Computed values

At the AM05 level, a sheet of VSnS2Se2 (+1.5% uniaxial strain in its plane, at right angles to a shortest lattice vector, other dimensions held) shows a computed band gap of 0.00 eV.
At the GGA-PBE level, Ba3HfTi2O9 in Pmm2 (+1.6% biaxial strain in the (001) plane, other dimensions held) shows an electron effective mass of 0.86 m_e.
According to HSE06@PBE, KBiZr₂O₆ in P4/mmm, no. 123 has a computed band gap of 3.42 eV.
According to GGA-PBE, MgCuGaAl3O8 in R3m has a largest spin moment on one atom of 0.601 μB.
According to GW (G0W0@PBE), ordered In₀.₅Al₀.₅S₀.₇₅Se₀.₂₅ in Pm, no. 6 has a computed band gap of 2.06 eV.
According to GGA-PBEsol, Au₂Bi₂SnSb in Pmm2, no. 25 has a density of states within about 0.4 eV of the Fermi level of 0.350 states/eV per atom.
According to PBE+D3, CuBiO₂ in P3m1, no. 156 (under an applied pressure of 4 GPa) has a volume of 16.1 Å³/atom.
At the GGA-PBE level, GeSiN₂O in Cc, no. 9 (ε_biax = +1.5% in the (100) plane, all other strains zero) (remark: doubtful) shows a hole mass (harmonic mean over directions) of 4.707 m_e.
At the vdW-DF-C09 level, ordered CdS₀.₈Se₀.₂ in R3m, no. 160 (under an applied pressure of 4 GPa) shows a hole mass (harmonic mean over directions) of 0.332 m_e.
Measurements on unstrained Cu2HgSnSe4 (tetragonal, I-42m) find a band gap of 0.17 eV. According to r²SCAN, stannite Cu2HgSnSe4 in I-42m (+3% uniaxial strain along [001]) has a computed band gap of 0.00 eV.
At the MACE-MPA-0 (machine-learned potential) level, Sc2TaNbO8 in P2 (remark: without LO-TO splitting) shows a highest zone-center phonon of 790 cm-1.
According to revPBE, a sheet of HAlO₂ (ΔL/L0 = +2.4% along the in-plane direction orthogonal to a shortest lattice vector, other dimensions clamped) has an ionization potential of 5.91 eV.
Experimentally, Ni (fcc, Fm-3m) has an ordered moment of 0.6 μB (for Ni, 0 K, neutron diffraction). According to LDA, Ni in Im-3m, no. 229 has a density of states at the Fermi level of 1.770 states/eV per atom, a mean Fermi velocity of 2.795 10⁵ m/s, a spin polarisation near the Fermi level of -18.79 % and a largest spin moment on one atom of 0.353 μB.
According to LDA, 4H-ZnS in P63mc (+1% biaxial strain in the (0001) plane) has a strain normal to the (0001) plane of -0.646 %.
According to WC, MnCoPd₂ in Pmmm, no. 47 (+1% uniaxial deformation along [001], cell otherwise fixed) has a density of states within about 0.2 eV of the Fermi level of 0.859 states/eV per atom, a mean Fermi velocity of 3.007 10⁵ m/s, a spin polarisation near the Fermi level of -63.33 % and a largest spin moment on one atom of 3.769 μB.
According to PBEsol+D3(BJ)-ATM, LiZrNbAg in Pmm2, no. 25 (biaxially strained by +2% in the (100) plane) has a volume of 17.3 Å³/atom.